Simulation summary

Task: estimate the HSE result for AlVN2 in P63/mmc.
Answer: calculated minimum direct band gap 1.83 eV

Task: estimate the r²SCAN result for Ir2SnTeTi2 in I-42d.
Answer: average volume per atom 19.4 Å³ per atom

Task: estimate the r2SCAN+DMFT at 600 K with a fixed double counting result for Lu2N2S2V in I4_1/acd (double counting: fixed, kelvin: 600).
Answer: relative DMFT spectral weight of the magnetic ions at the poorer gap edge (taken as 0 for no gap or a gap set by a wide band) 0.00 %

In experiments on BeSiN2 (wurtzite, P63mc), the density is 3.24 g/cm³ (calculated from lattice parameters, X-ray).
Q: What does r²SCAN give for chalcopyrite BeSiN2 in I-42d?
A: The ρ is 3.25 g/cc, the energy relative to competing phases is -141 meV per atom and the E_coh is 5.91 eV atom⁻¹.